{"formula": "wurtzite ZnO containing 8.33 at.% cobalt relative to total cations", "case": "σ = 0, Zn44Co4O48 SQS (one configuration), homogeneous P reversal, wurtzite → h-BN-like → inverted wurtzite", "xc": "r2SCAN meta-GGA", "remark": "not checked against measurements; a structure has almost no gap, so the k-mesh may be too coarse", "switching barrier [meV per formula unit]": 119.7, "energy of the reversed state relative to the start, with the dopants left in place [meV per formula unit]": 0.0}
{"formula": "polar Pca2₁ HfO2 containing Gd on 6.25% of cation sites together with compensating O-site vacancies on 1.56% of O sites", "case": "biaxially strained (-2%) (111) film, single Hf30Gd2O63 SQS, coherent polarization reversal, O-crossing path through Pbcm (cation planes traversed)", "xc": "DFT (PBEsol)", "remark": "not checked against measurements", "switching barrier [meV per formula unit]": 148.0, "energy of the reversed state relative to the start, with the dopants left in place [meV per formula unit]": 9.1, "spontaneous polarization (half the charge switched along c) [μC/cm²]": 65.8}